Calculated properties

## titanium nitride (001) bonded to barium fluoride (111)
r²SCAN+rVV10 results
separation between the metal and substrate slabs: 2.05 Å

## trigonal tantalum hemicarbide (0001)/monoclinic lanthanum disilicate (011) interface
r²SCAN+rVV10 results
remark: this method failed a lab check: work of separation
separation work: 1.03 J/m^2

## hexagonal LaCu$_2$(10$\bar{1}$0)/hexagonal Nb$_3$S$_4$(10$\bar{1}$0) interface
r²SCAN+rVV10 results
separation work: 1.97 J/m^2
smallest cross-interface atomic separation: 2.23 Å
contact potential across the interface: -1.04 eV

## Pnma YScO3(100) on Fm-3m NiSi2(110)
r²SCAN+rVV10 results
remark: an idealized interface; this method failed its lab check
relaxed-ion A/C of the interface: 0.4 m²/F
relaxed-ion interfacial contribution to the equivalent oxide thickness: 0.1 Å

## copper(001) bonded to tantalum pentoxide (100)
r²SCAN+rVV10 with HSE06 band edges results
Schottky barrier Φ$_n$: 0.57 eV

## R-3m PdCoO2(01-15) on Fm-3m CaTe(100)
r²SCAN+rVV10 with HSE06 band edges results
remark: this method failed a lab check: a barrier's change between two metals on one substrate
Schottky barrier Φ$_n$: 1.61 eV
Schottky barrier Φ$_p$: 0.41 eV

## MAX-phase Ti$_2$GaN(0001)/orthorhombic CaNb$_2$O$_4$(010) interface
r²SCAN+rVV10 results
remark: this method failed a lab check: work of separation
separation work: 1.16 J/m^2

## FeB-type zirconium monogermanide (001)/tetragonal barium ditelluride (101) interface
r²SCAN+rVV10 results
smallest cross-interface atomic separation: 2.66 Å
interface dipole: -0.46 eV

## TiZn2 on Si(001)
r²SCAN with HSE06 band edges results
remark: this method failed its lab check
Schottky barrier Φ$_n$: 0.33 eV
Schottky barrier Φ$_p$: 0.78 eV

## t-HfO$_2$(001) deposited on pyrochlore gadolinium stannate (110)
r²SCAN+rVV10 with HSE06 band edges results
remark: 4f levels left out
valence-band offset (HfO$_2$ minus Gd$_2$Sn$_2$O$_7$): -0.26 eV
conduction-band offset (HfO$_2$ minus Gd$_2$Sn$_2$O$_7$): 1.49 eV

## gold(001) bonded to Sr-ended strontium hafnate (010)
r²SCAN+rVV10 results
remark: this method failed a lab check: a work of adhesion's change between two substrates
ideal work of separation (W$_{sep}$): 0.85 J/m^2
work of adhesion (capped at twice the metal surface energy): 0.85 J/m^2
contact angle (CA): 113 deg

## Ta$_{0.9}$Be$_{0.1}$O$_{2.35}$/gallium nitride interface
r²SCAN with hybrid band edges results
remark: a learned potential made the glass; this method failed a lab check: barrier for electrons
conduction-band offset (Ta$_{0.9}$Be$_{0.1}$O$_{2.35}$ minus GaN): 1.261 eV

## P6/mmm SrPd5(0001) on P-3m1 SrZn2P2(0001)
r²SCAN+rVV10 results
remark: this method failed a lab check: work of separation
separation work: 2.32 J/m^2

## L12 ScRh$_3$(110)/hexagonal boron nitride (0001) Schottky contact
r²SCAN+rVV10 with HSE06 band edges results
remark: this method failed a lab check: a barrier's change between two metals on one substrate
Schottky barrier Φ$_n$: 2.32 eV
Schottky barrier Φ$_p$: 3.20 eV

## NiSi$_{0.5}$Ge$_{0.5}$(010)/Si$_{0.5}$Ge$_{0.5}$(001) interface with C substituted for Ge or Si, 1.62·10¹⁴ at./cm²
r2SCAN results
remark: another sort of site lies lower; an idealized interface; this method failed its lab check
relative energy of the interface interstitial (main interface site as zero): -0.11 eV
E(Si site, 1st atomic layer of NiSi$_{0.5}$Ge$_{0.5}$) − E(main interface site): 0.00 eV
energy change on moving the impurity from the main interface site to the Ge site in the second atomic layer of NiSi$_{0.5}$Ge$_{0.5}$: 0.52 eV
E(Ni site, bulk NiSi$_{0.5}$Ge$_{0.5}$) − E(main interface site): 0.89 eV
E(Ge site, bulk NiSi$_{0.5}$Ge$_{0.5}$) − E(main interface site): 1.64 eV

## low-BaSi$_2$O$_5$(100)/orthorhombic indium monosulfide (010) interface
r²SCAN+rVV10 results
separation work: 0.24 J/m^2
smallest cross-interface atomic separation: 3.37 Å
interface dipole: -0.41 eV